DFT results

HfN4VZr2 in P4mm; GGA-PBE; cell parameter a: 3.192 Å; cell length c: 8.969 Å; density ρ: 8.503 g/cm3; mean distance to the closest neighbouring atom: 2.174 Å; minimum first-shell distance around Zr: 2.154 Å; distance from Zr to its farthest first-shell neighbor: 2.385 Å
SrInBi in P63/mmc; PET-OMAD-S (machine-learned potential); formation energy from the elements: -0.50 eV per atom
Gd3GeLiS7 in P63; PBE+U; average volume per atom: 21.0 Å^3/atom
trinickel silicide in Pm-3m; AM05; average Fermi velocity: 1.655 10⁵ m/s
antiperovskite INa3O, (001) plane strained biaxially by +1.2%; RPBE; average volume per atom: 23.0 Å^3/atom
CdO8W2Zn in P2, (001) plane strained biaxially by -1%; MACE-MPA-0 (machine-learned potential); average volume per atom: 12.3 Å^3/atom
MnPd2Sb in P4/mmm, P4/mmm configuration, 33% heteroatomic pairs; GGA-PBE; net spin moment: 0.98 Bohr magnetons per atom; vs observed: MnPd2Sb (L2_1 Heusler, Fm-3m): saturation moment per atom 1.1 μB
CuMn2NiSb2 in R3m, uniaxially strained by +1.6% along [0001], zero transverse strain; GGA-PBE; net spin moment: 1.46 Bohr magnetons per atom
zincblende tin monocarbide; GGA-PBEsol; average volume per atom: 15.9 Å^3/atom
Al3GaO6 in R3; MACE-MPA-0 (machine-learned potential); average volume per atom: 9.0 Å^3/atom
Ge2MgO6Zn in R3, at the lattice parameters of MgZnSi2O6; GGA-PBEsol; calculated minimum direct energy gap: 3.915 eV
SSeW, freestanding sheet, both in-plane lattice constants changed by -0.8%; GFN1-xTB (tight binding); calculated minimum direct energy gap: 2.240 eV